{"formula": "MnFe2Pd3", "sg": "P4/mmm", "case": "on the lattice of MnFe2Co3", "xc": "PBEsol", "DOS within ~0.2 eV of E_F [states/eV per atom]": 1.245, "DOS spin polarization near E_F [%]": -61.56, "largest local magnetic moment (spin contribution) [μ_B]": 3.437}
{"formula": "AlGa3P4 (aluminum gallium phosphide)", "sg": "No. 156", "case": "+5.4% shear deformation between [0001] and [1-100]", "xc": "LDA", "lowest zone-centre optic mode frequency (negative when imaginary) [cm⁻¹]": 60.60}
{"formula": "MgCd3SeTe3", "sg": "No. 156", "xc": "PBEsol", "θ_D from the mean sound velocity [K]": 164.9}
{"formula": "In2AlGaPAs3", "sg": "No. 8", "xc": "PBEsol", "highest Γ-point phonon frequency of the simulation cell [cm⁻¹]": 382.9, "ΔE_mix vs. Fmm2 In2Al2PAs3 and Fmm2 In2Ga2PAs3 [meV/atom]": 1.132}